DFT results

Compound; Space group; Method; E_onset (α = 10 μm⁻¹) [eV]; Optical reflectivity at a wavelength of 589 nm [%]; Real part of the complex refractive index at 589 nm; k at 589 nm; Real part of the complex refractive index at 193 nm; k at 193 nm
B4C2SeS; I-4, #82; HSE06 hybrid DFT; 5.004; 21.42; 2.723; 0.003; 4.042; 0.775